First-principles data

Within r2SCAN, MnIr2 [Cmmm] (+1.2% uniaxial strain along [010]) (remark: doubtful: two programs disagree under PBEsol) is found to have a shortest distance from Ir to its first shell of neighbours of 2.656 Å.